Calculated properties

H2* dissociation to 2 H* on CH/Ir(111) at a coverage of 7.8 CH/nm² (1.03 nm² surface supercell) was studied in RPBE//rev-vdW-DF2 (remark: a stray imaginary mode, so a lower structure may lie near; the saddle is mainly another motion than the bond's breaking), where its ETS − EIS, with the adsorbed reactant as initial state equals 0.52 eV, its reverse Ea relative to isolated adsorbed products equals 0.80 eV and its transition-state energy relative to the gas-phase reactant equals 0.45 eV.